First-principles data

Within DFT (PBEsol), InAl4NAs4 [Imm2] is found to have a cell volume per atom of 20.8 Å³ per atom.
Within optB88-vdW, GeSi5C5Sn [P3m1] (at 20 GPa) is found to have a near-Fermi-level density of states (DOS, window half-width ≈ 0.4 eV) of 0.115 states/eV per atom.